Q: What does HSE06 give for a nearest-neighbor Mg_{Hf}–Sc_{Hf} pair in monoclinic hafnia (space group No. 14) (charge 0, spin 1/2, about C1 symmetry, nucleus: Hf with 7 O at 2.05 to 2.31 Å, 3.12 Å from the atom with the most spin) (remark: the isotropic part lacks core polarization)?
A: The isotropic ¹⁷⁷Hf hyperfine coupling a is -7.47 MHz and the axial ¹⁷⁷Hf hyperfine coupling b (A∥ = a + 2b) is 0.31 MHz.